Calculated properties

TASK on r2SCAN geometries gives heavily thallium-doped SiGe (F-43m, 1.5×10²¹ dopant atoms/cm³ on 6.25% of the germanium sites) (ordered alloy supercell, periodic charge-neutral doping, pristine r2SCAN lattice constants, SOC not included) (remark: not checked against measurements; the mass is rough, as the band is strongly mixed) a doped-to-undoped band velocity ratio at the Fermi surface, corrected for supercell band folding of 0.99. LDA gives wurtzite AlN with Y on 25% of the cation sites, with the dopants confined to every second basal plane (stress-free, Al36Y12N48 cell) (remark: not checked against measurements) a cell length a of 3.258 Å and a cell length c of 5.138 Å. r2SCAN molecular dynamics predicts that one impact of a neutral 12 eV H atom on clean Si(100) surface with the p(2×2) buckled-dimer reconstruction (incident along the normal, aimed at a point 0.1 Å from the middle of the widest gap between the top atoms, on a line that passes 2.00 Å from Si 1.4 Å below the top and 0.10 Å from Si 2.7 Å below the top, slab at 0 K, depths below the host's highest atom, negative above it) (remark: one trajectory, not a mean) has a projectile KE after 0.2 fs of 12.17 eV, a projectile KE after 1.5 fs of 12.23 eV, a projectile KE after 2.8 fs of 12.36 eV, a projectile KE after 4.1 fs of 12.56 eV, a projectile KE after 5.4 fs of 8.11 eV and a projectile KE after 6.4 fs of 0.28 eV. rev-vdW-DF2 predicts that solid Ni(C7H14NS2)2 (C7H14NS2 has SMILES CCCN(CCC)C(=S)[S-]) (ordered representation of a disordered molecular crystal, in space group P-1, primitive cell containing 2 formula units) (remark: this method missed its lab check on differences between like compounds) has a vibrational zero-point energy of the vapour relative to the solid of -4.8 kJ mol⁻¹. HSE06 (partly with r2SCAN force constants) + T-matrix predicts that the point defect Bi_Zn in wurtzite zinc(II) oxide (in the q = +1 charge state) (remark: not checked against measurements; the defect's scattering is probably a little low; a weak resonance can come from the cell's size) has a ν_res for phonon scattering of 1.3 THz. r2SCAN gives the 180° ferroelectric domain wall parallel to (010) in the polar orthorhombic (Pca2_1) phase of ZrO2 (with the tetragonal pattern reversed and the polar layers shifted by half a cell, at +2% biaxial strain across the polar axis) (remark: not checked against measurements) a polarization jump across the domain wall, O kept within its cation tetrahedron of 84.7 μC cm⁻². ωB97M-V//ωB97X-D3(BJ) predicts that the gas-phase dissociation ZnEt(OEt) → Zn(OEt) + C2H5 (remark: not checked against measurements) has a bond dissociation energy (BDE) at 0 K of 2.97 eV. optB88-vdW//r2SCAN+rVV10 gives dichlorobis(cyclopentadienyl)hafnium adsorbed on a full inhibitor layer of acetylacetone (enol) (bound by Hacac → C5H7O2* + ½ H2; 2.7 per nm²), less one molecule per cell, on bare (110) face of tungsten (in-plane cell area 1.48 nm²) (remark: not checked against measurements) an energy change on adsorption of the intact molecule (negative if bound) of -1.64 eV. HSE06 predicts that the Li_i-Li_Ga associate in β-gallium(III) oxide (space group C2/m) (minimum-energy configuration at every charge state) (remark: not checked against measurements) has a lowest principal value of the defect elastic dipole, q = -1, Fermi energy at the valence-band maximum (expansion positive) of 2.3 eV, a middle eigenvalue of the elastic dipole tensor, charge state -1, EF at the valence band maximum (positive for lattice expansion) of 6.4 eV and a highest elastic dipole principal value for the defect with charge -1, Fermi level at the top of the valence band (expansion positive) of 12.4 eV. PBEsol (partly with r2SCAN force constants) + T-matrix and Boltzmann transport gives the point defect O_N in wurtzite aluminum nitride (defect charge -1, O in a relaxed off-site position, scattering by free carriers excluded, 1e20 defects per cm³) (remark: the same calculation in r2SCAN missed its lab check on dopants that give free carriers) a mean phonon-defect scattering rate at 2 THz (mass perturbation only) of 0.00071 ns⁻¹, a mean phonon-defect scattering rate at 3 THz (mass perturbation only) of 0.0036 ns⁻¹, a mean phonon-defect scattering rate at 4 THz (mass perturbation only) of 0.012 ns⁻¹, a mean phonon-defect scattering rate at 6 THz (mass perturbation only) of 0.075 ns⁻¹, a mean phonon-defect scattering rate at 8 THz (mass perturbation only) of 0.26 ns⁻¹ and a mean phonon-defect scattering rate at 12 THz (mass perturbation only) of 0.16 ns⁻¹. transition-state theory on rev-vdW-DF2//r2SCAN+rVV10 gives the reaction SiH2(NEt2)2 → SiH(NEt2)2* + H* (SiH2(NEt2)2 = bis(diethylamino)silane) at a full inhibitor layer of (dimethylamino)trimethylsilane (bound by SiMe3(NMe2) → SiC5H14N* + ½ H2; 1.9 per nm²), less one molecule per cell, on bare Ru(0001) (1.57 nm² cell, gas at 10 Pa) (remark: not checked against measurements; assumes that the H is carried off; the inhibitors move aside, over an unknown barrier; with estimated vibrations) a log10(net TOF / s⁻¹) at 150 °C, without competing reactions of 4.3, a log10(net TOF / s⁻¹) at 250 °C, without competing reactions of 4.2 and a log10(net TOF / s⁻¹) at 350 °C, without competing reactions of 4.2. LAK on r2SCAN geometries predicts that a Zn atom (neighbours O at 1.90, 1.97, 1.98 and 2.01 Å; nearest metal Ga at 3.07 Å; 4.41 Å from the defect) at an O vacancy (charge +1; the missing O was bonded to 2 Ga and 1 Zn; nearest metals Ga at 1.6 Å, Zn at 2.0 Å, Ga at 2.5 Å, Zn at 2.9 Å and Ga at 3.1 Å) in amorphous GaZnO_x (Ga/Zn = 2/1) (remark: not checked against measurements; a learned potential made the glass; the isotropic part lacks core polarization; this form is never the stable one in HSE06) has a ⁶⁷Zn isotropic hyperfine parameter A_iso of 12.6 MHz, a zinc-67 principal hyperfine parameter A of smallest magnitude of 12.0 MHz, a zinc-67 principal hyperfine parameter A of intermediate magnitude of 12.3 MHz and a principal ⁶⁷Zn HFCC (largest in magnitude) of 13.6 MHz. LAK + Boltzmann transport with a constant relaxation time gives Pb3La5P (space group P63/mcm) (after r2SCAN structural relaxation) (remark: the same calculation in r2SCAN missed its lab check on Hall coefficients for a constant mean free path; its Fermi surface is small, so slight doping could change this greatly; the mean Hall coefficient's sign depends on the scattering that is assumed) a normal Hall coefficient at 295 K (low field along a, negative for n-type conduction) of 210 ×10⁻¹⁰ m³/C, a RH (ordinary, B → 0, B ∥ c, T = 295 K, negative if electron-like) of -230 ×10⁻¹⁰ m³/C and a direction-averaged ordinary low-field Hall coefficient RH at 295 K (negative for electrons) of 63.6 ×10⁻¹⁰ m³/C. HSE06 gives F on O's site next to interstitial H in α-quartz SiO2 (space group P3221) (charge -1, spin 1/2, about C1 symmetry, nucleus: H with 2 Si at 1.63 to 1.82 Å, part of the defect, 1.82 Å from the atom with the most spin) (remark: this charge is never the stable one) a ¹H isotropic hyperfine coupling constant of 401 MHz, a ¹H dipolar hyperfine coupling T (A∥ = a_iso + 2T) of 3.08 MHz, a Voronoi spin population of the atom of 0.238 electrons and a s-orbital spin population in the atom's PAW sphere of 0.103 electrons. PBE0-D3(BJ) predicts that the gas-phase reaction SiMe3(NEtMe) → SiHMe3 + MeN=CHMe (remark: not checked against measurements) has a one-step activation enthalpy at 298 K of 314.1 kJ mol⁻¹ and a single-step entropy of activation, ΔS‡, at 298 K and 1 bar of -2 J/(mol K). r2SCAN+rVV10 predicts that the band of the scissor of SiH2 bonded to two Ge (one mode per cell) at the reacting site before the step Cl* + H* → HCl(g) (with both atoms from the first of two neighbouring top atoms that aren't dimerised (SiH-Cl and SiH-H); each site atom also has an outer H) on otherwise H-covered Ge(001)-2×1, with its top layer of Si (2.6 nm² per periodic cell) (remark: not checked against measurements; this method's intensities are noisy on Si and Ge, and weak ones by twofold or more) has an integrated IR absorption intensity per cell, polarised along the surface normal of 27 km/mol.